Simulation summary

Formula & Case & Functional & Remark & Result \\
\hline
B incorporated on the Ga sublattice at the InAs-on-GaSb(001) interface & 1.33×10¹⁴ cm⁻² & r2SCAN meta-GGA & - & segregation energy (from the interior of GaSb) 0.00 eV; shift of the band offsets (InAs less GaSb) 0.00 eV \\
Li interstitial at the interface between Ge and the Si(110) substrate & 0.8×10¹⁴ cm⁻² & r2SCAN meta-GGA & - & segregation energy (from the interior of Si) -0.12 eV; segregation energy (from the interior of Ge) 0.00 eV \\
C_Ge at the NiGe(212)/Ge(001) interface & 1.55×10¹⁴ cm⁻² & HSE06 hybrid DFT & another sort of site lies lower; the contact is strongly strained; this method puts another site lower; a lone dopant may differ; an idealized interface; the same calculation in r2SCAN failed its lab check & segregation energy (from the interior of Ge) -0.12 eV; segregation energy (from the interior of NiGe) -0.94 eV; partition energy (inside NiGe less inside Ge) 0.81 eV \\
H as an interstitial at the interface of SiO2 on Si(111), graded model & 0.65×10¹⁴ per cm² & r2SCAN meta-GGA & another sort of site lies lower; an idealized interface; this method failed its lab check & segregation energy (from the interior of Si) -0.16 eV \\
Sb in place of Si at the interface of SiO2 on Si(111), graded model & 0.65×10¹⁴ per cm² & r2SCAN meta-GGA & a nearly equal site gives another shift; an idealized interface; this method failed its lab check & segregation energy (from the interior of Si) 0.02 eV \\
Te in place of Si at the interface of SiO2 on Si(001), graded model & 1.69×10¹⁴ per cm² & r2SCAN meta-GGA & another sort of site lies lower; a lone dopant may differ; an idealized interface; this method failed its lab check & segregation energy (from the interior of Si) -0.99 eV; potential step from the dopant (rise of SiO2's bands against Si's) -0.09 eV \\
Au(001) contact on InP(001) with P replaced by Sb at the interface & 1.43×10¹⁴ cm⁻² & HSE06 hybrid DFT & an idealized interface; the same calculation in r2SCAN failed its lab check on Si and Ge & segregation energy (from the interior of InP) -0.20 eV; shift of the electron barrier (doped less clean) -0.03 eV \\
B substituting for Si at the TiC(111)/4H-SiC(0001) interface & 3.05×10¹⁴ cm⁻² & r2SCAN meta-GGA & the reference site may not be converged; a lone dopant may differ; an idealized interface; this method failed its lab check on Si and Ge & segregation energy (from the interior of 4H-SiC) -1.87 eV \\
interfacial Sc_Ni in NiGe(010)/Ge(001) & 1.55×10¹⁴ cm⁻² & r2SCAN meta-GGA & another sort of site lies lower; a lone dopant may differ; an idealized interface; this method failed its lab check & segregation energy (from the interior of NiGe) -1.33 eV \\
As in place of Ge at the interface of NiGe(101) on Ge(111) & 1.79×10¹⁴ per cm² & HSE06 hybrid DFT & a lone dopant may differ; an idealized interface; the same calculation in r2SCAN failed its lab check & segregation energy (from the interior of Ge) -1.37 eV; segregation energy (from the interior of NiGe) -0.64 eV; partition energy (inside NiGe less inside Ge) -0.73 eV \\
Br interstitial at the interface between the Si layer and the underlying Si$_{0.75}$Ge$_{0.25}$(001) & 1.66×10¹⁴ cm⁻² & r2SCAN meta-GGA & the alloy is an ordered stand-in & segregation energy (from the interior of Si0.75Ge0.25) 0.00 eV; segregation energy (from the interior of Si) -0.04 eV; partition energy (inside Si less inside Si0.75Ge0.25) 0.04 eV \\
gallium replacing germanium or silicon at the interface between the Ge layer and the Si$_{0.25}$Ge$_{0.75}$(001) substrate & 1.59×10¹⁴ cm⁻² & r2SCAN meta-GGA & the alloy is an ordered stand-in & segregation energy (from the interior of Si0.25Ge0.75) -0.11 eV; segregation energy (from the interior of Ge) 0.03 eV; partition energy (inside Ge less inside Si0.25Ge0.75) -0.14 eV \\
yttrium replacing nickel at the NiSi$_{0.5}$Ge$_{0.5}$(010)-on-Si$_{0.5}$Ge$_{0.5}$(001) interface & 1.62×10¹⁴ cm⁻² & r2SCAN meta-GGA & another sort of site lies lower; a lone dopant may differ; an idealized interface; this method failed its lab check & segregation energy (from the interior of NiSi0.5Ge0.5) -1.89 eV; shift of the electron barrier (doped less clean) -0.17 eV \\
interfacial Pt_W in WSi$_2$(110)/Si(111) & 0.49×10¹⁴ cm⁻² & r2SCAN meta-GGA & another sort of site lies lower; the contact is strongly strained; an idealized interface; this method failed its lab check & segregation energy (from the interior of WSi2) -1.58 eV \\
Al(001) contact on Si(001) with interfacial Si replaced by Se & 1.69×10¹⁴ cm⁻² & HSE06 hybrid DFT & the contact is strongly strained; the reference site may not be converged; an idealized interface; the same calculation in r2SCAN failed its lab check & segregation energy (from the interior of Si) -2.60 eV \\
substitutional Se at the SiO$_2$/Si(110) interface, Si site, abrupt interface model & 0.8×10¹⁴ cm⁻² & r2SCAN meta-GGA & another sort of site lies lower; an idealized interface; this method failed its lab check & segregation energy (from the interior of Si) -1.12 eV; potential step from the dopant (rise of SiO2's bands against Si's) 0.02 eV \\